| Formula | Space group | System | Functional | Remark | Result |
|---|---|---|---|---|---|
| HfZrO4 | P-1 | interstitial Si, an ordered alloy, with the pure elements as reservoirs | rev-vdW-DF2 with HSE06 band edges | a lower state may be missing; an unsure finite-size correction; not checked against measurements | defect formation energy E^f for a mid-gap Fermi level 0.76 eV; lowest-formation-energy charge state at midgap 4 e |
| Sc-substituted wurtzite AlN (8.33% cation-site substitution) | - | ε = -1% (biaxial), (0001) film, Al₄₄Sc₄N₄₈ SQS supercell, collective wurtzite-to-wurtzite inversion via the layered-hexagonal geometry | LDA | the same calculation in r2SCAN+rVV10 missed its lab check; real films switch at far lower fields | homogeneous-switching coercive field from the path's steepest slope, forward 37.9 MV/cm; intrinsic coercive field for backward switching, from the steepest slope of the energy path 38.0 MV/cm |
| zinc blende GaN with Dy on 25% of the cation sites | - | stress-free, one quasi-random Ga36Dy12N48 cell | HSE06 on r2SCAN+rVV10 geometries | this method missed its lab check; 4f levels left out | computed band-gap energy (counting any defect levels) 2.9 eV |
| Rh(211) with adsorbed RhO(CH₂CHCH₂) | - | - | rev-vdW-DF2 | - | q_ads (Bader) -0.70 e; work-function difference between the surface with and without the adsorbate, one adsorbate per 1.07 nm² -0.40 eV; highest harmonic vibrational frequency of the adsorbate 3057 cm-1 |
| cassiterite (SnO₂) | - | arsenic-on-tin substitution (As_Sn), Δμi = 0 for all elements, relative to the elemental phases | r2SCAN with HSE06 band edges | not checked against measurements | defect formation energy E^f for a mid-gap Fermi level 1.52 eV; lowest-formation-energy charge state at midgap 1 e |
| CH₃CH(CH₂)NCHCNC(CH₂)CH₃ adsorbed on Ni-terminated δ-Ni₂Si(100) (axes b < a < c) | - | - | rev-vdW-DF2 | this method missed its lab check | energy of formation from CH₄(g), NH₃(g) and H₂(g) 7.81 eV |
| rutile TiO2 with 1 Ge for Ti in 8 formula units | - | (001) film at -2% biaxial strain, space group C2/m, the ideal rutile cell's axes a ≤ b | PBEsol | the same calculation in r2SCAN+rVV10 missed its lab check; r2SCAN+rVV10 missed a lab check of how strain shifts anatase's soft mode; undoped rutile TiO2 comes out much too soft | soft-mode wavenumber along a 80 cm-1; frequency of the soft mode polarized along b 80 cm-1; polar soft-mode frequency ωSM along c 102 cm-1; fraction of the a-axis ionic permittivity due to the soft mode 0.19; relative weight of the soft mode in the phonon part of the permittivity (E ∥ b) 0.19; soft-mode fraction of the ionic dielectric constant along c 0.39 |
| a-HfO₂ on a-InGaZnO₄ | - | O atom (bonded to 1 H at 0.99 Å and 3 Hf at 2.13 to 2.67 Å; bonded to the added H; 2.6 Å into the amorphous HfO2 from the interface) at interstitial H (charge +1; 1.7 Å into the amorphous HfO2 from the interface) in a stack | PBEsol ΔSCF on HSE06 geometries | atoms' shifts narrowly missed their lab check; one small model of the interface | defect-induced shift in the O 1s binding energy of the same atom 1.49 eV; initial-state part of the defect-induced O 1s BE shift (same atom, with vs. without the defect) 0.90 eV; final-state contribution to the O 1s core-level shift relative to the same atom without the defect 0.59 eV |
| bare (0001) face of ruthenium | - | reaction Ru(dmbd)(CO)3 → C9H9O3Ru* + H* (by C-H scission; Ru(dmbd)(CO)3 = tricarbonyl(2,3-dimethylbutadiene)ruthenium) at a full inhibitor layer of trimethoxy(propyl)silane (bound by Si(nPr)(OMe)3 → SiC6H15O3* + ½ H2; 1.9 per nm²), 1.57 nm² slab cell, gas phase at 10 Pa | transition-state theory on optB88-vdW//r2SCAN+rVV10 | not checked against measurements; an unconfirmed saddle; assumes that the H is carried off; the inhibitors move aside, over an unknown barrier; with estimated vibrations | log10 of the net turnover frequency in s⁻¹ at 150 °C, neglecting competing reactions -13.7; log10 of the net turnover frequency in s⁻¹ at 250 °C, neglecting competing reactions -11.6; log10 of the net turnover frequency in s⁻¹ at 350 °C, neglecting competing reactions -10.2 |
| Mg-Mo codoped zincblende AlN with 12.5% and 4.17% of the cations replaced, respectively | - | 0 GPa, Al₄₀Mg₆Mo₂N₄₈ quasirandom supercell, single configuration | r2SCAN+rVV10 | - | CN_eff(N) 3.8; average bond length of N 1.903 Å |
| reaction Ir(EtCp)(cod)* + O* → Ir(cyclo[CCH2CH2CHCHCH2CH2CH])(EtCp)* + OH* on Ir(111) | - | cod: 1,5-cyclooctadiene | RPBE//rev-vdW-DF2 | a lower path, on which other bonds change too, may exist | transition-state energy relative to the separately adsorbed reactants 1.52 eV |
| gaseous BH(OtBu) | - | name: (tert-butoxo)hydridoboron | ωB97M-V//ωB97X-D3(BJ) | not checked against measurements | vertical ionization energy 7.33 eV; adiabatic ionization potential 5.63 eV; AEA 0.08 eV; first VDE of the corresponding monoanion 0.41 eV |
| interstitial O atom in a stack of amorphous SiO₂ between two Ru(0001) electrodes, with 1.1 excess O atoms per nm² | - | located in the electrode at a distance of 3.5 Å from interface #1, areal concentration 10.5×10¹³ cm⁻² | PBEsol | one site in one model; only its sign was checked against measurements | ΔΦe, positive for increasing effective work function -0.08 eV |
| bare (110) face of tungsten | - | reaction AlMe2(OiPr) → AlMe(OiPr)* + Me* (AlMe2(OiPr) = isopropoxodimethylaluminium) at a full inhibitor layer of acetylacetone (enol) (bound by Hacac → C5H7O2* + ½ H2; 2.7 per nm²), cell footprint 1.48 nm² | rev-vdW-DF2//r2SCAN+rVV10 | not checked against measurements; from a constrained structure, not a true saddle | transition-state level, with the zero of energy at the separated reactants 0.65 eV; reaction barrier from the adsorbed state 1.15 eV; shift of the transition-state energy by the inhibitor, inhibited less uninhibited surface, each at its best site 3.20 eV |
| amorphous InGaZnO4 of low density (5.24 g/cm³) | - | Zn atom (neighbours O at 1.85, 1.90, 2.06 and 2.10 Å; nearest metal Zn at 2.93 Å), defect-free, quenched sample 4 | HSE06 ΔSCF on r2SCAN geometries | not checked against measurements; a learned potential made the glass | Zn 2p core-level binding energy shift relative to the Zn average in the defect-free film -0.02 eV |
| SiMeCl3 adsorbed on bare Ge(100), with buckled dimers (p(2×2)) | - | not dissociated, surface concentration 0.78E14 cm-2 | ωB97M-V//r2SCAN+rVV10 | the same calculation in r2SCAN+rVV10 missed its lab check; at best metastable, as a reacted form is lower in r2SCAN+rVV10 | Ead (negative values indicate attraction to the surface) -0.61 eV |
| gaseous WCl5(NH2)⁻ | - | doublet, anion of: amidopentachlorotungsten | ωB97X-D3(BJ) | - | W partial atomic charge (Hirshfeld) 0.46 e; lowest Cl Hirshfeld atomic charge -0.35 e; most positive stockholder (Hirshfeld) charge of any Cl atom -0.25 e; Hirshfeld fragment charge of the amide (NH2) ligand -0.08 e; Hirshfeld spin on W 0.79; lowest Hirshfeld spin population on a single Cl atom 0.00 |
| Si(111), with one H on each top Si atom | - | F atom (bonded to Si of the surface; accepting an H bond from F) of reacted XeF2 (split into Xe (with no bond to the surface), F (on Si) and HF (with H from the slab, with no bond to the surface)), coverage 0.87 per nm² | HSE06 ΔSCF on r2SCAN+rVV10 geometries | its lab check passed, but had no case like this; other products may be lower | BE(F 1s) relative to E_vac of the surface prior to adsorption (single-line experimental calibration) 690.61 eV |
| the reactant complex of the gas-phase reaction MoOF4 + Si(OOH)(OSiH3)3 → MoO(OOSi(OSiH3)3)F3 + HF | - | singlet; second reactant: a molecular model of a hydroperoxide; surface modeled: silica | ωB97X-D3(BJ) | - | Mo–F separation for the bond that undergoes scission in the reaction 1.87 Å; molybdenum-fluorine bond order from Mayer analysis for the bond that the reaction breaks 0.82; H–O separation for the bond that undergoes scission in the reaction 0.98 Å; hydrogen-oxygen bond order from Mayer analysis for the bond that the reaction breaks 0.93; molybdenum–oxygen distance for the bond that the reaction forms 3.26 Å; Mayer bond index of the Mo-O bond that the reaction creates 0.03 |
| gas-phase ion-pair formation e⁻ + MoCp2Me → MoCpMe⁺ + Cp⁻ + e⁻ | - | - | PBE0-D3(BJ)//ωB97X-D3(BJ) | not checked against measurements | minimum energy thermochemically required for the reaction at 0 K 8.39 eV |
| reaction Sc(acac)* + H* → Sc* + Hacac* on Sc/Si-terminated ScSi(010) (axes c < a < b) | - | Hacac: acetylacetone (enol), acac: acetylacetonate | r2SCAN+rVV10//rev-vdW-DF2 | this method puts whole depositions too far uphill; the program warned about an electronic state | reaction energy relative to isolated adsorbed species, without coadsorbate interactions 3.24 eV |
| gas-phase dissociation BCl2(OiPr)⁻ → BCl2 + OiPr⁻ | - | - | ωB97M-V//ωB97X-D3(BJ) | not checked against measurements; the ion is at best metastable; a dipole-bound anion wouldn't show in this basis | dissociation energy at 0 K 3.85 eV |
| the gas-phase ligand exchange Cu(acac)2 + SiH3N(CH3)2 → Cu(N(CH3)2)(acac) + SiH3OC(CH3)(CHC(CH3)(O)) | - | acac: acetylacetonate | r2SCAN-D4//ωB97X-D3(BJ) | not checked against measurements | H(products) − H(reactants) at 298 K 86.7 kJ mol⁻¹ |
| Sc-substituted wurtzite AlN (25% cation-site substitution) | - | (0001) growth plane, +3% biaxial strain, one quasi-random Al₃₆Sc₁₂N₄₈ simulation cell, free of domain walls | r2SCAN | not checked against measurements | piezoelectric tensor component e33 3.11 C m⁻²; piezoelectric tensor component e31 -0.59 C m⁻²; piezoelectric tensor component e15 -0.07 C m⁻²; effective piezoelectric stress coefficient e31,f of a clamped film -2.71 C m⁻² |
| a-InGaZnO (In:Ga:Zn = 4:1:1) | - | O atom (bonded to 3 In at 2.10 to 2.15 Å), defect-free, melt-quenched sample 1 | LAK on r2SCAN geometries | such values missed their lab check; a learned potential made the glass | oxygen-17 quadrupolar coupling C_Q 5.23 MHz |
| gas-phase DEA channel SnCl₃(NH₂) + e⁻ → SnCl₃ + NH₂⁻ | - | - | PBE0-D3(BJ)//ωB97X-D3(BJ) | not checked against measurements | minimum energy thermochemically required for the reaction at 0 K 2.34 eV |
| interstitial N at the asymmetric 52.2° grain boundary (3 -4 0)/(2 -11 10) (Σ75) in bcc Mo | - | site ranked 3 of 147 from the most stable by a learned potential, 0.67 solute atoms per nm² | RPBE | not checked against measurements | E_seg relative to the most stable site in bulk Mo (negative if bound) -1.80 eV |
| a 4-atom Sb cluster on monolayer h-BN | - | unreacted with the surface | PBEsol | the same calculation in r2SCAN+rVV10 missed its lab check | energy of the heaped or upright form less the flat-lying form -1.98 eV |
| aqueous-phase reaction of OH⁻ with GeH(GeH₃)(OH)-GeH₃ (Ge cluster model) that breaks the Ge-Ge bond | - | 3 additional explicit water molecules, 1 M etchant, associative mechanism | r2SCAN-D4/SMD//B3LYP-D4 | this method missed its lab check | ΔGPC relative to isolated reactants (T = 25 °C) 12.6 kJ mol⁻¹ |
| LiAl | Fd-3m | interstitial Li | PBEsol | the same calculation in r2SCAN missed its lab check on diffusion in compounds | Em 0.13 eV |
| 180° domain wall on the (100) plane of Pca2_1 Hf₀.₅Zr₀.₅O₂ | - | with the tetragonal pattern kept and the polar layers in register, cations ordered in planes that alternate along c | r2SCAN+rVV10 | not checked against measurements; the cell's two walls differ | domain-wall energy 251.6 mJ/m²; Eb for moving the whole wall by one step via oxygen crossing the cation plane 931.1 mJ/m² |
| Sr2Pd3P3 | Immm | r2SCAN structure, axes a < b < c | r2SCAN + SOC | - | ballistic-limit conductance per cross-sectional area, current crossing the (001) plane 0.140 ×10¹⁵ S/m²; ballistic-limit conductance per cross-sectional area, current crossing the (100) plane 0.298 ×10¹⁵ S/m²; ballistic-limit conductance per cross-sectional area, current crossing the (010) plane 0.283 ×10¹⁵ S/m²; ballistic-limit conductance per cross-sectional area, current crossing the (110) plane 0.321 ×10¹⁵ S/m²; ballistic-limit conductance per cross-sectional area, current crossing the (101) plane 0.297 ×10¹⁵ S/m²; ballistic-limit conductance per cross-sectional area, current crossing the (011) plane 0.282 ×10¹⁵ S/m² |